Calculated properties

## gaseous CuCp(OH), name: (cyclopentadienyl)(hydroxo)copper
r2SCAN-D4//ωB97X-D3(BJ) results
remark: not checked against measurements; the double hybrid and the other functionals disagree
vertical electron affinity: 1.54 eV
adiabatic electron affinity (the anion is rearranged): 2.02 eV
anion vertical detachment energy (the anion is rearranged): 2.41 eV

## gaseous NiCl2(thf), name: dichloro(tetrahydrofuran)nickel
B2GP-PLYP-D3(BJ)//ωB97X-D3(BJ) results
remark: not checked against measurements
vertical electron affinity: 2.26 eV
adiabatic electron affinity: 2.45 eV
anion vertical detachment energy: 2.80 eV

## gaseous H2CS, name: thioformaldehyde
PBE0-D3(BJ)//ωB97X-D3(BJ) results
remark: not checked against measurements
vertical electron affinity: 0.40 eV
adiabatic electron affinity: 0.66 eV
anion vertical detachment energy: 0.79 eV

## gaseous TaS2, name: tantalum disulfide
ωB97M-V//ωB97X-D3(BJ) results
remark: not checked against measurements; spin-contaminated
vertical electron affinity: 2.41 eV
adiabatic electron affinity: 2.50 eV
anion vertical detachment energy: 2.69 eV

## gaseous Ru(acac), name: (acetylacetonato)ruthenium
ωB97M-V//ωB97X-D3(BJ) results
remark: not checked against measurements; a ground state's spin is unsure; spin-contaminated
vertical electron affinity: 0.15 eV

## gaseous CoBr3, name: cobalt tribromide
CCSD(T)//ωB97X-D3(BJ) results
remark: not checked against measurements; not a one-electron transition, so may not be a spectrum's first strong band
vertical electron affinity: 4.14 eV
anion vertical detachment energy: 4.76 eV

## gaseous RuH, name: ruthenium monohydride
B2GP-PLYP-D3(BJ)//ωB97X-D3(BJ) results
remark: not checked against measurements
vertical electron affinity: 0.50 eV
adiabatic electron affinity: 0.51 eV
anion vertical detachment energy: 0.50 eV

## gaseous TaI5, name: tantalum pentaiodide
B2GP-PLYP-D3(BJ)//ωB97X-D3(BJ) results
remark: not checked against measurements; probably a little low, as the bonds to iodine come out too short
vertical electron affinity: 2.55 eV
anion vertical detachment energy: 2.73 eV

## gaseous AlClBr2, name: dibromochloroaluminium
ωB97M-V//ωB97X-D3(BJ) results
remark: not checked against measurements
vertical electron affinity: 0.18 eV
adiabatic electron affinity: 1.38 eV
anion vertical detachment energy: 2.56 eV

## gaseous AlH, name: aluminium monohydride
B2GP-PLYP-D3(BJ)//ωB97X-D3(BJ) results
remark: not checked against measurements
vertical electron affinity: 0.10 eV

## gaseous HfI2, name: hafnium diiodide
r2SCAN-D4//ωB97X-D3(BJ) results
remark: not checked against measurements; probably a little low, as the bonds to iodine come out too short
vertical electron affinity: 1.28 eV
anion vertical detachment energy: 1.36 eV

## gaseous IrI(CO)3, name: tricarbonyliodoiridium
B2GP-PLYP-D3(BJ)//ωB97X-D3(BJ) results
remark: not checked against measurements; probably a little low, as the bonds to iodine come out too short
vertical electron affinity: 1.35 eV
anion vertical detachment energy: 2.28 eV

## gaseous PhNO2, name: nitrobenzene
r2SCAN-D4//ωB97X-D3(BJ) results
remark: not checked against measurements
vertical electron affinity: 0.76 eV
anion vertical detachment energy: 1.38 eV

## gaseous OsS, name: osmium monosulfide
ωB97M-V//ωB97X-D3(BJ) results
remark: not checked against measurements; includes a large, rough spin-orbit shift
vertical electron affinity: 2.16 eV
adiabatic electron affinity: 2.17 eV
anion vertical detachment energy: 2.19 eV

## gaseous RuOI2, name: diiodooxoruthenium
PBE0-D3(BJ)//ωB97X-D3(BJ) results
remark: not checked against measurements; a ground state's spin is unsure; probably a little low, as the bonds to iodine come out too short
vertical electron affinity: 2.81 eV

## gaseous GeH2I2, name: diiodogermane
r2SCAN-D4//ωB97X-D3(BJ) results
remark: not checked against measurements; probably a little low, as the bonds to iodine come out too short
vertical electron affinity: 0.50 eV
anion vertical detachment energy: 2.80 eV

## gaseous GeMeI3, name: triiodo(methyl)germane
PBE0-D3(BJ)//ωB97X-D3(BJ) results
remark: not checked against measurements; probably a little low, as the bonds to iodine come out too short
vertical electron affinity: 0.97 eV
anion vertical detachment energy: 2.77 eV

## gaseous NiOF, name: fluorooxonickel
PBE0-D3(BJ)//ωB97X-D3(BJ) results
remark: not checked against measurements
vertical electron affinity: 2.98 eV
adiabatic electron affinity: 3.00 eV
anion vertical detachment energy: 3.09 eV

## gaseous CrO2Me2, name: dimethyldioxochromium
B2GP-PLYP-D3(BJ)//ωB97X-D3(BJ) results
remark: not checked against measurements
vertical electron affinity: 1.16 eV

## gaseous YI2, name: yttrium diiodide
B2GP-PLYP-D3(BJ)//ωB97X-D3(BJ) results
remark: not checked against measurements; probably a little low, as the bonds to iodine come out too short
vertical electron affinity: 1.48 eV
anion vertical detachment energy: 1.67 eV

## gaseous Si2Br6, name: hexabromodisilane
ωB97M-V//ωB97X-D3(BJ) results
remark: not checked against measurements; an electronic state is unsure
vertical electron affinity: 0.07 eV

## gaseous V(O)H3, name: trihydridooxovanadium
B2GP-PLYP-D3(BJ)//ωB97X-D3(BJ) results
remark: not checked against measurements
vertical electron affinity: 1.36 eV
adiabatic electron affinity: 1.95 eV
anion vertical detachment energy: 2.20 eV

## gaseous AlBrI2, name: bromodiiodoaluminium
B2GP-PLYP-D3(BJ)//ωB97X-D3(BJ) results
remark: not checked against measurements
vertical electron affinity: 0.32 eV
adiabatic electron affinity: 1.64 eV
anion vertical detachment energy: 2.62 eV

## gaseous ScI2, name: scandium diiodide
B2GP-PLYP-D3(BJ)//ωB97X-D3(BJ) results
remark: not checked against measurements; not a one-electron transition, so may not be a spectrum's first strong band; probably a little low, as the bonds to iodine come out too short
vertical electron affinity: 1.62 eV
anion vertical detachment energy: 1.62 eV